Simulation summary

YCoSi2 (yttrium cobalt silicide) (Cmcm, no. 63), (110) surface, terminated by Y over Si by r²SCAN -> mean in-plane tensile surface stress 1.2 N/m
Sc2Ti2N3 (scandium titanium nitride) (C2/m, no. 12), (001) surface, terminated by Ti over N by r²SCAN -> mean in-plane tensile surface stress 1.1 N/m
ScAl3C3 (scandium aluminum carbide) (P6_3/mmc, no. 194), (10-10) surface, terminated by Al2C (out of Al3C3) over AlC2 (out of Al3C3) and 2 Sc by r²SCAN -> mean in-plane tensile surface stress 2.1 N/m
Sr2Sn intermetallic (Pnma, no. 62), (100) surface, terminated by Sr over Sr and 2 Sn by r²SCAN -> mean in-plane tensile surface stress 0.8 N/m
delta′-Ti2N (I41/amd), (001) surface, ending in Ti over N by r²SCAN -> mean in-plane tensile surface stress 3.2 N/m
orthorhombic Ni2Ge (101) surface, terminated by Ge over Ni and 2 Ni by r²SCAN -> mean in-plane tensile surface stress 2.8 N/m
Y3Pd4 intermetallic (R-3, no. 148), (10-11) surface, terminated by half a plane of Pd over Pd and Y by r²SCAN -> mean in-plane tensile surface stress 1.4 N/m
TiCoAs (Pnma), (210) surface, ending in As over Ti by r²SCAN -> mean in-plane tensile surface stress 2.3 N/m
HoAu3Al7 intermetallic (R-3c, no. 167), (0001) surface, terminated by half a plane of Ho over 3 Al by r²SCAN -> mean in-plane tensile surface stress 1.2 N/m
OsBr4 (osmium bromide) (Pbca, no. 61), (010) surface, terminated by half a plane of Br over half a plane of Br and Os by r2SCAN+rVV10 -> mean in-plane tensile surface stress 0.0 N/m
ZrWMo intermetallic (Imma, no. 74), (101) surface, terminated by half a plane of Mo over Zr by r²SCAN -> mean in-plane tensile surface stress 2.0 N/m
inverse perovskite Ba3PbO (Pm-3m), (100) surface, ending in half a plane of Ba2O over BaPb by r2SCAN+rVV10 -> mean in-plane tensile surface stress 0.7 N/m